| formula | space group | method | remark | net spin moment [μ_B/atom] |
|---|---|---|---|---|
| Sc2Rh3In | P-3m1 | r2SCAN | - | 0.0 |
| ScTi3Mn8 | Cm | r2SCAN | - | 0.0 |
| TbInSiO5 | P21/c | r2SCAN | 4f moments left out | 0.0 |
| SrCdGe | Pnma | r2SCAN+rVV10 | - | 0.0 |
| LiI | P63mc | r2SCAN | - | 0.0 |
| Ga2Ge7 | Pmma | r2SCAN | - | 0.0 |
| Sr4Ni2O7 | P21/c | r2SCAN+U | the magnetic order is undecided | 0.2 |
| Cu3Si2Bi3 | P-31m | r2SCAN+rVV10 | - | 0.0 |
| Ba5CuC2O2 | Pm | r2SCAN | the magnetic order is undecided | 0.0 |
| MgPtMoO6 | P42nm | r2SCAN | - | 0.0 |
| GaNb3N6 | P-3m1 | r2SCAN | - | 0.0 |
| LiBa4MnWTeO12 | Cm | r2SCAN+U | the magnetic order is undecided | 0.2 |
| Bi2PN | P21 | r2SCAN+rVV10 | - | 0.0 |
| BeGa2GeN4 | C2221 | r2SCAN | - | 0.0 |
| BaIn2BiSb | Pnma | r2SCAN+rVV10 | - | 0.0 |
| Mn3Ni2Be20Al5 | C2 | r2SCAN | the magnetic order is undecided | 0.1 |
| HfGe3 | Pmma | r2SCAN | - | 0.0 |
| Ni2Pt3 | P4132 | r2SCAN | - | 0.6 |
| Nb7B2 | Pmc21 | r2SCAN | - | 0.0 |
| Ga(HF2)F2 | P21/c | r2SCAN+rVV10 | - | 0.0 |
| Mn2SBr2 | I-4m2 | r2SCAN+rVV10 | - | 0.0 |
| In2TaO5 | P1 | r2SCAN | - | 0.0 |
| Li2Ba2B15 | P4/mmm | r2SCAN | - | 0.0 |
| Sr(CF4)6(PF6)2 | R-3 | r2SCAN+rVV10 | - | 0.0 |
| Hf2Re5Al3 | R-3m | r2SCAN | - | 0.0 |
| Fe2InIrO6 | P-3m1 | r2SCAN | - | 0.0 |
| Ta2Zn4N | I4122 | r2SCAN | - | 0.0 |
| ReCoCu2AuGe | Pmma | r2SCAN | the magnetic order is undecided | 0.2 |
| Cu7GaCr6O14 | R-3 | r2SCAN+U | the magnetic order is undecided | 0.0 |
| SrCuC | P1 | r2SCAN | - | 0.0 |
| BaGa3SbO5 | P41 | r2SCAN | - | 0.0 |
| LaMoN3 | R3c | PBEsol | - | 0.0 |